[r2SCAN+rVV10] α-cristobalite SiO2(101) with 4.9 single silanols per nm², gain peak (mostly the O-H stretch of hydrogen-bonded OH bonded to Si) in the infrared difference spectrum (after less before, reacting groups only, field normal to the surface, 20 cm-1 line width) of the step O-SiMe3* + MgCp2 → O-Mg(C5H5)* + Si(C5H5)Me3 (earlier: SiMe3(NMe2) binds at O-H and loses NMe2 as HNMe2), 1.6 nm² cell (remark: such values missed their lab check in r2SCAN+rVV10; the product may have lower forms): harmonic frequency = 3556 cm^-1